An F atom (bonded to W; accepting an H bond from O; one of 4 alike) of intact adsorbed WOF4 on surface-hydroxylated (0001) α-Al2O3 (areal density of bridging OH = 15.3 nm⁻²) (at a coverage of 0.73/nm²) was studied in HSE06 ΔSCF on r²SCAN+rVV10 geometries (remark: not checked against measurements; less sure, as electrons probably drifted into a level that the hole pulls down), where its F 1s BE shift (reference: F attached to W in WOF4 vapor) equals -2.29 eV.

An F atom (bonded to Hf of the surface) of reacted CF2 (split into CHF (with H from the slab, on O) and F (on Hf)) on hydroxyl-covered monoclinic HfO2(-111) with OH densities of 2.3 nm⁻² (terminal) and 2.3 nm⁻² (bridging) (at a coverage of 0.76/nm²) was studied in r²SCAN ΔSCF on r²SCAN+rVV10 geometries (remark: not checked against measurements; other products may be lower), where its F 1s BE shift (reference: F attached to C in CF2 vapor) equals -6.17 eV, its initial-state contribution to the F 1s core-level shift relative to F bonded to C in gas-phase CF2 equals -3.62 eV and its screening contribution to the F 1s binding energy shift with respect to F bound to C in gaseous CF2 equals -2.55 eV.

Within PBEsol ΔSCF on r²SCAN+rVV10 geometries, an F atom (bonded to Si of the surface) of reacted BF3 (split into BF2 (on O) and F (on Si)) on SiO2 (amorphous, 4.1 surface OH per nm²) (at a coverage of 0.69/nm²) (remark: not checked against measurements; one small patch, and a learned potential made the glass; the surface is metastable, as it has a lower form; other products may be lower) is found to have a F 1s BE shift (reference: F attached to B in BF3 vapor) of -1.61 eV.

Bi on Si's site next to interstitial F in diamond cubic Si (Fd-3m) (charge 0, atom: F with 1 Si at 1.73 Å, part of the defect) was studied in r²SCAN ΔSCF (remark: such values missed their lab check, which had only other elements; one k-point can split like atoms by about 0.3 eV), where its F 1s binding energy minus that of interstitial fluorine in charge state +1 equals -3.29 eV, its initial-state term of ΔEB(F 1s) (reference: interstitial F, defect charge +1) equals -2.78 eV and its core-hole screening contribution to the F 1s binding-energy shift with respect to the fluorine interstitial with charge +1 equals -0.51 eV.